DFT results

kappa-Zr9Mo4B (10-10) surface, top layer 2 Zr, then 2 Zr and, on the other side, top layer 2 Zr, then B; r²SCAN; average surface energy of the two slab faces 2.02 J m⁻²; directionally averaged mean tensile surface stress f 0.8 N/m
In2(CN2)3 (R-3c), In vacancy; r²SCAN with HSE06 band edges; (2-/3-) defect level above the top of the valence band 2.32 eV; (2-/3-) defect level below the bottom of the conduction band 1.05 eV
rhombohedral Sr6YAl(BO3)6 (No. 148), neutral O vacancy (V_{O}), 18f site at (0.03, 0.87, 0.15), O-rich conditions; r²SCAN; formation enthalpy 6.61 eV
anhydrite (calcium sulphate) (No. 63), Ca-site Y (Y_{Ca}), at the chemical potential limit most favorable to the defect; r²SCAN with HSE06 band edges; midgap formation energy 0.64 eV
orthorhombic Ca5Ga2As6 (No. 55), As-site Si (Si_{As}), Wyck. 4h, x/a = 0.02, y/b = 0.41, z/c = 0.5, allowed chemical potentials that minimize the defect's E_f; r²SCAN with HSE06 band edges (remark: further charges may be stable); midgap formation energy 0.97 eV
Ga1.5In0.5O3 (No. 167), random substitutional alloy; r²SCAN; average In–O nearest-neighbor distance 2.16 Å; average Ga–O nearest-neighbor distance 2.02 Å
NaNdTiO4 (P4/nmm), self-trapped electron; r²SCAN (remark: The perfect crystal gains by a distortion that a defect or a carrier set off in another calculation, so it is probably unstable at 0 K, and these numbers are for the undistorted form); trapping energy 0.10 eV; energy level below the conduction band minimum 0.73 eV; lattice deformation energy 0.63 eV
chalcopyrite GaAs0.5P0.5, P-site C (C_{P}), at the chemical potential limit most favorable to the defect; r²SCAN with HSE06 band edges; midgap formation energy 1.16 eV
θ-Al2O3 (C2/m), N on O's site next to Si on Al's site; HSE; binding energy (energy cost of separating the pair) for Fermi energy at the valence band edge -1.49 eV; binding energy (energy cost of separating the pair) for Fermi energy at mid-gap 1.31 eV; binding energy (energy cost of separating the pair) for Fermi energy at the conduction band edge 0.54 eV; binding energy (energy cost of separating the pair) for neutral pair from neutral constituents 4.90 eV
β-Ga2O3 (C2/m), C on O's site next to Hf on Ga's site; HSE; metastable (+/0) defect level above the top of the valence band 3.43 eV; metastable (+/0) defect level below the bottom of the conduction band 0.75 eV; metastable (0/-) defect level above the top of the valence band 3.01 eV; metastable (0/-) defect level below the bottom of the conduction band 1.17 eV
orthorhombic KY2CuS4 (100) surface (No. 63), top layer KY2CuS4, then KY2CuS4; r²SCAN; half the trace of the surface stress tensor (tensile positive) 0.3 N/m
tetragonal ordered ZnSe0.5S0.5 (No. 115), H at an interstitial site (H_{i}); DD-RSH-CAM; (+/-) defect level above the top of the valence band 2.25 eV; (+/-) defect level below the bottom of the conduction band 1.13 eV
Zr0.9Hf0.1O2 (No. 61), random substitutional alloy; r²SCAN; ΔH_mix 0.2 meV per atom; solid-solution interaction parameter W 0.005 eV per shared site; ρ 6.48 g/cm3; deviation from Vegard's law, (V − V_Vegard)/V_Vegard 0.0 %
Zn4P6ON12 (I-43m), N on O's site; r²SCAN with HSE06 band edges (remark: further charges may be stable); photoluminescence linewidth at 300 K for recombination of a conduction-band electron with the defect in charge state 0 0.54 eV
monoclinic Ag2CdSnS4 (No. 7); r²SCAN+rVV10 with HSE06 band edges; Fermi-level limit for hole doping measured upward from the top of the valence band 0.53 eV; n-type pinning energy below the conduction band minimum 0.26 eV
tetragonal BaMo4O8(PO4)2 (No. 121), Mo-site Fe (Fe_{Mo}); r²SCAN with HSE06 band edges (remark: further charges may be stable); (0/-) defect level above the top of the valence band 1.20 eV; (0/-) defect level below the bottom of the conduction band 2.01 eV
tetragonal Ta4Rh5Sb5 (312) surface (No. 82), top layer RhSb, then Ta4Rh3Sb4, from the bulk band edges; HSE; CBM depth below vacuum 3.35 eV
monoclinic MnV2Br6 (No. 12); HSE; calculated monolayer band gap 3.67 eV
tetragonal SrZnSbF (101) surface (No. 129), top layer Sb, then ZnF, from the bulk band edges; r²SCAN; ionization energy 4.21 eV
rhombohedral Bi6SeO12 (No. 148), native O interstitial (O_{i}), chemical potentials set by the host's decomposition products; r²SCAN with HSE06 band edges (remark: further charges may be stable); midgap formation energy 1.01 eV
monoclinic ordered ZnSiAs1.5P0.5 (11-1) surface (No. 5), top layer SiAs, then ZnAs, from the bulk band edges; HSE; ionization energy 5.53 eV
Ba4In6O13 (Iba2), (100) surface, ending in half a plane of O over O, from the bulk band edges; HSE; ionization energy 5.95 eV
tetragonal C4H6AgN3 (No. 122), H vacancy (V_{H}), on the 16e position, fractional coordinates 0.06, 0.62, 0.63; DD-RSH-CAM; (+/0) defect level above the top of the valence band 1.23 eV; (+/0) defect level below the bottom of the conduction band 5.21 eV; (0/-) defect level above the top of the valence band 4.48 eV; (0/-) defect level below the bottom of the conduction band 1.97 eV
trigonal Sr3Fe2RuO9 (01-12) surface (No. 164), top layer a half-occupied layer of O, then SrRu0.5O (out of SrRuO), a half-occupied layer of O and SrFeO; r²SCAN; E_vac − E_F 4.17 eV